Computed values

Task: estimate the GGA-PBE result for CoCu3Al4 intermetallic [P3m1].
Answer: density of states within about 0.2 eV of the Fermi energy 0.530 states/eV per atom, spin polarization around the Fermi energy -23.24 % and maximum atom-resolved spin moment 1.050 μB

Task: estimate the optB86b-vdW result for TaPtS4 (tantalum platinum sulfide) [P2/m].
Answer: density of states within about 0.2 eV of the Fermi energy 0.578 states/eV per atom

Task: estimate the GGA-PBE result for PtRu5 intermetallic [Pmmm].
Answer: density of states within about 0.2 eV of the Fermi energy 1.079 states/eV per atom

Q: What does GGA-PBEsol give for ZrTiWSi6 [P2]?
A: The density of states within about 0.2 eV of the Fermi energy is 0.254 states/eV per atom.

Q: What does GGA-PBE give for SnZnO2 [P-6m2]?
A: The density of states within about 0.2 eV of the Fermi energy is 0.193 states/eV per atom and the Fermi-surface average of vF is 5.146 10⁵ m/s.

Q: What does revPBE+D3(BJ) give for ordered Sn1.5Ge2.5C [Imm2] (-1.5% (001) biaxial strain) (remark: doubtful: the k-mesh, or the interpolation on it, may be too coarse)?
A: The density of states within about 0.2 eV of the Fermi energy is 0.160 states/eV per atom.

Q: What does GGA-PBEsol give for ZrTiSiGe [Pm] (at 9 GPa)?
A: The density of states within about 0.2 eV of the Fermi energy is 0.253 states/eV per atom.

Q: What does r²SCAN+rVV10 give for IrNiSi4 (iridium nickel silicide) [R-3m]?
A: The density of states within about 0.2 eV of the Fermi energy is 0.181 states/eV per atom.

Task: estimate the r²SCAN result for Mn6IrPd intermetallic [P-6m2].
Answer: density of states within about 0.2 eV of the Fermi energy 0.751 states/eV per atom

Task: estimate the rev-vdW-DF2 result for PbZrCSe [R3m] (remark: doubtful).
Answer: density of states within about 0.2 eV of the Fermi energy 0.274 states/eV per atom

Task: estimate the GGA-PBEsol result for SrCd2S3 (strontium cadmium sulfide) [Cmmm].
Answer: density of states within about 0.2 eV of the Fermi energy 0.152 states/eV per atom

Task: estimate the GGA-PBE result for InN (indium nitride) [P-6m2] (remark: doubtful).
Answer: density of states within about 0.2 eV of the Fermi energy 0.173 states/eV per atom

Q: What does SCAN give for Zr2WHfSi4 (zirconium tungsten hafnium silicide) [Pm]?
A: The density of states within about 0.2 eV of the Fermi energy is 0.433 states/eV per atom.

Q: What does PBE+D3(BJ) give for Ba3AsBi [P63/mmc] (remark: doubtful)?
A: The density of states within about 0.2 eV of the Fermi energy is 0.039 states/eV per atom.

Q: What does r²SCAN give for MgVPBr [Pmm2]?
A: The density of states within about 0.2 eV of the Fermi energy is 0.390 states/eV per atom, the Fermi-surface average of vF is 3.370 10⁵ m/s, the spin polarization around the Fermi energy is 96.11 % and the maximum atom-resolved spin moment is 2.531 μB.

Q: What does GGA-PBEsol give for Sr2RhO4 (strontium rhodium oxide) [I4/mmm] (under 10 GPa) (remark: doubtful)?
A: The density of states within about 0.2 eV of the Fermi energy is 0.499 states/eV per atom, the spin polarization around the Fermi energy is -17.44 % and the maximum atom-resolved spin moment is 0.438 μB.

Q: What does LDA give for Zr3TiN4 [P4/mmm]?
A: The density of states within about 0.2 eV of the Fermi energy is 0.380 states/eV per atom.

Task: estimate the GFN1-xTB (tight binding) result for a 2D form of NbWS4 (niobium tungsten sulfide).
Answer: density of states within about 0.2 eV of the Fermi energy 0.784 states/eV per atom

Q: What does optB86b-vdW give for Ge5C3 [P3m1] (under 12 GPa)?
A: The density of states within about 0.2 eV of the Fermi energy is 0.256 states/eV per atom.

Q: What does GGA-PBE give for Ag3Cu2NiSn2 intermetallic [Pm] (-0.75% (001) biaxial strain)?
A: The density of states within about 0.2 eV of the Fermi energy is 0.385 states/eV per atom, the strain energy Es is 0.738 meV/atom and the average in-plane normal stress (+ tensile, − compressive) is -0.840 GPa.

Task: estimate the WC result for L12 TaIr3.
Answer: density of states within about 0.2 eV of the Fermi energy 0.369 states/eV per atom and Fermi-surface average of vF 6.003 10⁵ m/s

Q: What does GGA-PBE give for Cu3Au-type TiPt3 (-0.5% (110) biaxial strain) (remark: doubtful: the k-mesh, or the interpolation on it, may be too coarse)?
A: The density of states within about 0.2 eV of the Fermi energy is 0.333 states/eV per atom.

Task: estimate the GGA-PBE result for W3Cr3Ga2 intermetallic [Pmm2] (constrained to the V3Cr3Ga2 lattice).
Answer: density of states within about 0.2 eV of the Fermi energy 0.553 states/eV per atom

Task: estimate the GGA-PBE result for MoGeSi [P4/mmm] (+1.5% (001) biaxial strain).
Answer: density of states within about 0.2 eV of the Fermi energy 0.147 states/eV per atom, strain energy Es 7.816 meV/atom and average in-plane normal stress (+ tensile, − compressive) 5.814 GPa

Q: What does PW91+SOC give for a 2D form of ZrS2 (zirconium sulfide) (constrained to the TaS2 lattice)?
A: The density of states within about 0.2 eV of the Fermi energy is 0.186 states/eV per atom.

Q: What does TPSS give for CdSn3O4 (cadmium tin oxide) [Pm-3m]?
A: The density of states within about 0.2 eV of the Fermi energy is 0.118 states/eV per atom.

Task: estimate the LDA result for NbP (niobium phosphide) [P-6m2].
Answer: density of states within about 0.2 eV of the Fermi energy 0.304 states/eV per atom and Fermi-surface average of vF 3.095 10⁵ m/s

Q: What does r²SCAN give for OsRuB4 [Pmm2] (+1% biaxial strain in the (001) plane)?
A: The density of states within about 0.2 eV of the Fermi energy is 0.191 states/eV per atom, the strain energy Es is 3.685 meV/atom and the average in-plane normal stress (+ tensile, − compressive) is 6.411 GPa.

Task: estimate the GGA-PBE result for ordered Nb0.8Ta0.2N [R-3m].
Answer: density of states within about 0.2 eV of the Fermi energy 0.453 states/eV per atom

Task: estimate the GGA-PBE result for K2MoCl6 (potassium molybdenum chloride) [Fm-3m] (+0.75% (111) biaxial strain).
Answer: density of states within about 0.2 eV of the Fermi energy 0.562 states/eV per atom, spin polarization around the Fermi energy 100 % and maximum atom-resolved spin moment 1.694 μB

Q: What does AM05 give for RhPtAl2 [P4/mmm]?
A: The density of states within about 0.2 eV of the Fermi energy is 0.398 states/eV per atom and the Fermi-surface average of vF is 6.238 10⁵ m/s.

Task: estimate the GGA-PBE result for eta-AuSn4 [Ccce] (+1.6% biaxial strain in the (010) plane, other dimensions held).
Answer: density of states within about 0.2 eV of the Fermi energy 0.463 states/eV per atom and average in-plane normal stress (+ tensile, − compressive) 1.543 GPa